{"compound": "BaPd2Bi2", "space_group": "P21/m", "system": "(100) surface, ending in Pd over BaPdBi", "method": "r2SCAN+rVV10", "surface relaxation Δz of the outer Pd atoms (relative to the slab center, outward positive) [Å]": -0.71}